Calculated properties

According to ωB97M-V//ωB97X-D3(BJ), gaseous MnCp(CO)2(NCMe) (name: (acetonitrile)dicarbonyl(cyclopentadienyl)manganese) has a change in the cation's energy on relaxing from the neutral's geometry of -0.32 eV. According to ωB97M-V//ωB97X-D3(BJ), gaseous Sc(NH2)(OiPr)2 (name: amidodiisopropoxoscandium) has a change in the cation's energy on relaxing from the neutral's geometry of -0.68 eV. At the ωB97M-V//ωB97X-D3(BJ) level, gaseous CoFCl(tmeda) (name: chlorofluoro(tetramethylethylenediamine)cobalt) shows a change in the cation's energy on relaxing from the neutral's geometry of -0.38 eV. According to ωB97M-V//ωB97X-D3(BJ), gaseous Y(NH2)(OiPr)2 (name: amidodiisopropoxoyttrium) has a change in the cation's energy on relaxing from the neutral's geometry of -0.74 eV and a change in the anion's energy on relaxing from the neutral's geometry of -0.19 eV. At the ωB97M-V//ωB97X-D3(BJ) level, gaseous dmap (name: 1-dimethylamino-2-propoxyl radical) shows a change in the cation's energy on relaxing from the neutral's geometry (the cation is rearranged) of -3.94 eV. At the ωB97M-V//ωB97X-D3(BJ) level, gaseous VCl3(OSiMe3) (name: trichloro(trimethylsiloxo)vanadium) shows a change in the cation's energy on relaxing from the neutral's geometry of -0.54 eV and a change in the anion's energy on relaxing from the neutral's geometry of -0.72 eV. According to ωB97M-V//ωB97X-D3(BJ), gaseous CrO2(OiPr)2 (name: diisopropoxodioxochromium) (remark: the ion is at best metastable) has a change in the cation's energy on relaxing from the neutral's geometry of -0.56 eV. At the ωB97M-V//ωB97X-D3(BJ) level, gaseous BMe2(tBu) (name: (tert-butyl)dimethylborane) shows a change in the cation's energy on relaxing from the neutral's geometry of -0.94 eV. At the ωB97M-V//ωB97X-D3(BJ) level, gaseous CoCp(CO)(NMe3) (name: carbonyl(cyclopentadienyl)(trimethylamine)cobalt) (remark: a ground state's spin is unsure) shows a change in the cation's energy on relaxing from the neutral's geometry of -0.59 eV. At the ωB97M-V//ωB97X-D3(BJ) level, gaseous BMe2(Me-amd) (name: (N,N'-dimethylacetamidinato)dimethylborane) shows a change in the cation's energy on relaxing from the neutral's geometry of -0.31 eV. At the ωB97M-V//ωB97X-D3(BJ) level, gaseous MgCp2(OH2) (name: aquabis(cyclopentadienyl)magnesium) shows a change in the cation's energy on relaxing from the neutral's geometry of -0.37 eV. At the ωB97M-V//ωB97X-D3(BJ) level, gaseous TeMe(NiPr2) (name: (diisopropylamido)(methyl)tellurium) (remark: the ion is at best metastable) shows a change in the cation's energy on relaxing from the neutral's geometry of -0.73 eV.